Q: What does r2SCAN give for the (11-20) surface of SrCa2Zn2Ga2 (R-3m) (11.2 Å film)?
A: The average nearest-neighbor distance is 2.773 Å, the film thickness (nucleus to nucleus) is 9.507 Å and the min. internuclear distance is 2.475 Å.